{"formula": "Cs2Rb2TeSSe4", "sg": "Cm", "xc": "MS0", "energy of mixing from Rb4TeSSe4 and Cs4TeSSe4 in the Cm structure [meV/atom]": 5.538}
{"formula": "monoclinic PbCO2Cl", "sg": "C2/m, No. 12", "case": "I_{Cl} center, 1/8 substitution", "xc": "evGW0@r²SCAN", "theoretical widest gap near the Fermi level [eV]": 5.362, "theoretical gap between filled and empty levels [eV]": 5.362}
{"formula": "monoclinic CaMg3Zn8", "sg": "Cm, No. 8", "xc": "PBEsol", "density of states within about 0.4 eV of the Fermi level [states/eV per atom]": 0.306}
{"formula": "monoclinic Hf3VSe6Te2", "sg": "Pm, No. 6", "xc": "r²SCAN+D3(BJ)", "mean spacing of the layers [Å]": 6.359}
{"formula": "rhombohedral CaZnAsCl", "sg": "R-3m, No. 166", "xc": "r²SCAN+D3(BJ)", "theoretical band gap [eV]": 1.36}
{"formula": "monoclinic PbGeI4", "sg": "C2/m, No. 12", "case": "Al_{Pb} center, 16.7% Al doping", "xc": "rVV10", "theoretical widest gap near the Fermi level [eV]": 1.098, "theoretical gap between filled and empty levels [eV]": 0.148}
{"formula": "trigonal InAl3P2Sb2", "sg": "P3m1, No. 156", "case": "(11-20) facet, film thickness 4.2 Å", "xc": "PBEsol", "ionization energy [eV]": 5.50}
{"formula": "rhombohedral Pt2NiGe4", "sg": "R-3m, No. 166", "xc": "HSE06", "density of states within about 0.4 eV of the Fermi level [states/eV per atom]": 0.281}
{"formula": "trigonal NiAuSnSb", "sg": "P3m1, No. 156", "case": "(11-20) facet, film thickness 8.2 Å", "xc": "r²SCAN", "surface energy [J/m2]": 0.86}
{"formula": "BaCdBiF", "case": "(100)-oriented film, thickness: approx. 9 Å, indexing: ordered cell", "xc": "HLE16", "electron affinity [eV]": 2.64}
{"formula": "Sc4In3N7", "sg": "R3", "xc": "rev-vdW-DF2", "remark": "doubtful: it includes the strain energy of another functional's geometry", "energy of formation [eV/atom]": -1.10}
{"formula": "monoclinic Bi5SbS4Te5", "sg": "Cm, No. 8", "xc": "PET-OMat-S+D3(BJ) (machine-learned potential)", "energy of formation [eV/atom]": -0.27}